Simulation summary

unsupported (100) nanosheet comprising 8 cationic layers of t-ZrO2 (P42/nmc), hkl in the 3.6 × 3.6 × 5.2 Å cell setting, NH-for-O substitution at 3 per 37 Å² on each face by one-shot HSE06 on r²SCAN+rVV10 orbitals and geometries (remark: not checked against measurements; it may have no barrier to the lower form; rough, as the bare film leaves this phase; only metastable) -> reaction energy relative to the bare film per O replaced by NH, with NH3 consumed and H2O released (negative if favorable) 1.118 eV
substrate-free film comprising 5 (111) cation planes of the cubic HfO2 crystal (P-43m), H2O coverage of 4 per 44 Å² on each side by one-shot HSE06 on r²SCAN+rVV10 orbitals and geometries (remark: the same calculation in r2SCAN+rVV10 missed its lab check; the film left that phase as it relaxed, and what it became depends on the search; the bare film was held to its symmetry) -> ΔE_ads per H2O vs. the bare slab (exothermic if negative) -1.088 eV
unsupported (112) nanosheet comprising 8 cationic layers of t-Hf0.5Zr0.5O2 (P42/nmc), Miller indices referred to a 3.6 × 3.6 × 5.2 Å cell, alternating Hf and Zr planes, 1 O each replaced by 2 Cl per surface per 37 Å² cell by r²SCAN+rVV10 (remark: not checked against measurements; the film left that phase as it relaxed, and what it became depends on the search; rough, as the bare film leaves this phase) -> energy of the exchange reaction between the bare film and HCl, evolving H2O, per O replaced by 2 Cl (negative if exothermic) -2.812 eV